Simulation summary

* tetragonal Ag2ZnGeTe4 (I-42m): DFT-LDA (remark: doubtful: it includes the strain energy of another functional's geometry) ΔEf -0.1 eV/atom
* Ba8Te3SeH8 (C2/m): AM05 (remark: doubtful: it includes the strain energy of another functional's geometry) ΔEf -1.2 eV/atom
* trigonal Hf5W4 (P-3m1): PET-OMat-S (machine-learned potential) ΔEf 0.1 eV/atom
* PtIr5Al6 (Cmmm): DFT (PBEsol) ΔEf -0.9 eV/atom
* tetragonal Hf3Au (P4/mmm): r2SCAN+rVV10 (remark: doubtful: it includes the strain energy of another functional's geometry) ΔEf -0.3 eV/atom
* tetragonal Rh4Ni5 (I4/mmm): r2SCAN meta-GGA ΔEf 0.0 eV/atom
* rhombohedral FeRh4Si2 (R-3m): PET-OMat-S (machine-learned potential) ΔEf -0.6 eV/atom
* tetragonal WO2Br2 (P4/mmm): mBEEF ΔEf -1.5 eV/atom [observed: WO2Br2 (phase not stated): formation enthalpy = -170.3 kcal/mol (298 K)]
* monoclinic K3ScH2F4 (C2/m): vdW-DF-C09 (remark: doubtful: it includes the strain energy of another functional's geometry) ΔEf -2.5 eV/atom
* tetragonal URuGa5 (P4/mmm): HSE06 hybrid DFT (remark: not the ground state; doubtful) ΔEf -0.5 eV/atom
* Sn2InTe4 (P2/m): DFT (PBEsol) ΔEf -0.2 eV/atom
* monoclinic Cu2HgSiSTe3 (Cm): DFT (PBEsol) ΔEf -0.2 eV/atom
* tetragonal BaRu2SnO6 (P4/mmm): r2SCAN+rVV10 (remark: doubtful: it includes the strain energy of another functional's geometry) ΔEf -1.6 eV/atom
* hexagonal Au2In (P6_3/mmc): DFT (PBEsol) ΔEf -0.1 eV/atom
* CaSc2FeSe6 (R-3): SCAN (remark: doubtful: it includes the strain energy of another functional's geometry) ΔEf -1.3 eV/atom
* cubic Nb6GaSn (Pm-3): HSE06 hybrid DFT (remark: doubtful: it includes the strain energy of another functional's geometry) ΔEf -0.3 eV/atom